Fe4ZnCuO8 (Cm, monoclinic) | r2SCAN+U | maximum on-site magnetic moment: 4.00 μB | saturation magnetisation μ_0M_s: 0.00 T | FM stabilisation energy against the most favourable competing order: -2 meV per magnetic atom; vs experimental value: Cu0.5Zn0.5Fe2O4 (alloy, Fd-3m): saturation moment per atom = 0.671 μB
Be3PtMn2 (P63/mmc, hexagonal) | DFT-PBE | maximum on-site magnetic moment: 3.10 μB | saturation magnetisation μ_0M_s: 0.00 T | unsigned degree of spin polarisation at EF: 0.0 % | FM stabilisation energy against the most favourable competing order: -270 meV per magnetic atom
Ag2Na2F13 (P1, triclinic) | DFT-r2SCAN | maximum on-site magnetic moment: 0.73 μB | saturation magnetisation μ_0M_s: 0.05 T | FM stabilisation energy against the most favourable competing order: 0.0 meV per magnetic atom
Mn5As2Te2 (P-3m1, trigonal) | r2SCAN+rVV10 | maximum on-site magnetic moment: 4.34 μB | saturation magnetisation μ_0M_s: 0.00 T | FM stabilisation energy against the most favourable competing order: -281 meV per magnetic atom
Pb3Eu2La3 (P63/mcm, hexagonal) | DFT-r2SCAN | maximum on-site magnetic moment: 6.99 μB | saturation magnetisation μ_0M_s: 0.04 T | unsigned degree of spin polarisation at EF: 14 % | FM stabilisation energy against the most favourable competing order: -5 meV per magnetic atom
VTiN2 (P63/mmc, hexagonal) | DFT-r2SCAN | maximum on-site magnetic moment: 0.84 μB | saturation magnetisation μ_0M_s: 0.00 T | unsigned degree of spin polarisation at EF: 0.0 % | FM stabilisation energy against the most favourable competing order: -32 meV per magnetic atom
PtNiGd2 (Amm2, orthorhombic) | DFT-r2SCAN | maximum on-site magnetic moment: 7.16 μB | saturation magnetisation μ_0M_s: 2.00 T | unsigned degree of spin polarisation at EF: 7 % | FM stabilisation energy against the most favourable competing order: 11 meV per magnetic atom
GaZnFe6 (P-6m2, hexagonal) | DFT-r2SCAN | maximum on-site magnetic moment: 2.66 μB | saturation magnetisation μ_0M_s: 1.81 T | unsigned degree of spin polarisation at EF: 58 % | FM stabilisation energy against the most favourable competing order: 58 meV per magnetic atom
K6Ni5Mn6O23 (P1, triclinic) | r2SCAN+U | maximum on-site magnetic moment: 2.66 μB | saturation magnetisation μ_0M_s: 0.00 T | FM stabilisation energy against the most favourable competing order: -5 meV per magnetic atom
CsMoC2O6 (R-3, rhombohedral) | DFT-r2SCAN | maximum on-site magnetic moment: 1.73 μB | saturation magnetisation μ_0M_s: 0.00 T | FM stabilisation energy against the most favourable competing order: -3 meV per magnetic atom
Co2VO8As (Amm2, orthorhombic) | r2SCAN+U | maximum on-site magnetic moment: 2.98 μB | saturation magnetisation μ_0M_s: 0.00 T | FM stabilisation energy against the most favourable competing order: -29 meV per magnetic atom
V5Fe3O12 (P1, triclinic) | r2SCAN+U | maximum on-site magnetic moment: 3.85 μB | saturation magnetisation μ_0M_s: 0.00 T | FM stabilisation energy against the most favourable competing order: -141 meV per magnetic atom
Al5Mg3Ce (Imma, orthorhombic) | DFT-PBE | maximum on-site magnetic moment: 0.47 μB | saturation magnetisation μ_0M_s: 0.00 T | unsigned degree of spin polarisation at EF: 0.0 % | FM stabilisation energy against the most favourable competing order: -1 meV per magnetic atom
MnLi2KF6 (P-3, trigonal) | r2SCAN+U (remark: the magnetic order is undecided) | maximum on-site magnetic moment: 4.31 μB | saturation magnetisation μ_0M_s: 0.41 T | FM stabilisation energy against the most favourable competing order: 0.0 meV per magnetic atom
LaMnO3 (R-3c) | DFT-PBE | maximum on-site magnetic moment: 3.28 μB | saturation magnetisation μ_0M_s: 0.77 T | unsigned degree of spin polarisation at EF: 93 % | FM stabilisation energy against the most favourable competing order: 31 meV per magnetic atom; vs experimental value: LaMnO3 (Pnma): ordered moment = 3.7 μB (for Mn)
CuPbF4 (I4/mcm, tetragonal) | DFT-r2SCAN | maximum on-site magnetic moment: 0.75 μB | saturation magnetisation μ_0M_s: 0.00 T | FM stabilisation energy against the most favourable competing order: -2 meV per magnetic atom
Fe2Tl3Br2Cl7 (Cm, monoclinic) | r2SCAN+U+rVV10 | maximum on-site magnetic moment: 3.94 μB | saturation magnetisation μ_0M_s: 0.00 T | FM stabilisation energy against the most favourable competing order: -19.6 meV per magnetic atom
FeMnO2 (C2/m, monoclinic) | r2SCAN+U | maximum on-site magnetic moment: 4.23 μB | FM stabilisation energy against the most favourable competing order: -69.3 meV per magnetic atom
maricite sodium iron(II) phosphate | r2SCAN+U | maximum on-site magnetic moment: 3.41 μB | saturation magnetisation μ_0M_s: 0.00 T | FM stabilisation energy against the most favourable competing order: -3 meV per magnetic atom
TiCsBr3 (Cmcm, orthorhombic) | DFT-r2SCAN | maximum on-site magnetic moment: 1.48 μB | saturation magnetisation μ_0M_s: 0.00 T | FM stabilisation energy against the most favourable competing order: -159 meV per magnetic atom
Mn2UB2 (I4/mmm, tetragonal) | DFT-r2SCAN | maximum on-site magnetic moment: 2.73 μB | saturation magnetisation μ_0M_s: 0.39 T | unsigned degree of spin polarisation at EF: 45 % | FM stabilisation energy against the most favourable competing order: -49 meV per magnetic atom
ordered MnBr0.5Cl1.5 (P21, monoclinic) | r2SCAN+U | maximum on-site magnetic moment: 4.48 μB | saturation magnetisation μ_0M_s: 0.00 T | FM stabilisation energy against the most favourable competing order: -27 meV per magnetic atom
NiRhF6 (R-3) | DFT-r2SCAN | maximum on-site magnetic moment: 1.77 μB | saturation magnetisation μ_0M_s: 0.37 T | FM stabilisation energy against the most favourable competing order: 12 meV per magnetic atom
TaLuGe (I4/mmm, tetragonal) | DFT-r2SCAN | maximum on-site magnetic moment: 0.11 μB | saturation magnetisation μ_0M_s: 0.07 T | unsigned degree of spin polarisation at EF: 14 % | FM stabilisation energy against the most favourable competing order: 20 meV per magnetic atom
CdNi4Ce (F-43m, cubic) | DFT-r2SCAN (remark: the magnetic order is undecided) | maximum on-site magnetic moment: 0.06 μB | saturation magnetisation μ_0M_s: 0.01 T | unsigned degree of spin polarisation at EF: 8 % | FM stabilisation energy against the most favourable competing order: 0.0 meV per magnetic atom
Nb3Co5B2 (P4/mbm) | DFT-r2SCAN | maximum on-site magnetic moment: 1.21 μB | saturation magnetisation μ_0M_s: 0.60 T | unsigned degree of spin polarisation at EF: 77 %
Fe3Ni3Se5S3 (Cm, monoclinic) | DFT-r2SCAN | maximum on-site magnetic moment: 3.42 μB | saturation magnetisation μ_0M_s: 0.01 T | unsigned degree of spin polarisation at EF: 68 % | FM stabilisation energy against the most favourable competing order: -63.9 meV per magnetic atom
Ni4H (Pm-3m, cubic) | DFT-r2SCAN | maximum on-site magnetic moment: 0.91 μB | saturation magnetisation μ_0M_s: 0.63 T | unsigned degree of spin polarisation at EF: 75 % | FM stabilisation energy against the most favourable competing order: 45 meV per magnetic atom
VTaO4 (Pnc2, orthorhombic) | r2SCAN+rVV10 (remark: the magnetic order is undecided) | maximum on-site magnetic moment: 1.54 μB | saturation magnetisation μ_0M_s: 0.36 T | FM stabilisation energy against the most favourable competing order: 0.0 meV per magnetic atom
NbOTe (P4/nmm, tetragonal) | r2SCAN+rVV10 | maximum on-site magnetic moment: 0.54 μB | saturation magnetisation μ_0M_s: 0.00 T | unsigned degree of spin polarisation at EF: 0.0 % | FM stabilisation energy against the most favourable competing order: -8 meV per magnetic atom
K2NiF4-type potassium tetrafluorocobaltate(II) (I4/mmm, tetragonal) | r2SCAN+U | maximum on-site magnetic moment: 2.63 μB | saturation magnetisation μ_0M_s: 0.00 T | FM stabilisation energy against the most favourable competing order: -36 meV per magnetic atom
CrKCl3 (P21/c, monoclinic) | r2SCAN+U+rVV10 | maximum on-site magnetic moment: 3.42 μB | saturation magnetisation μ_0M_s: 0.00 T | FM stabilisation energy against the most favourable competing order: -4 meV per magnetic atom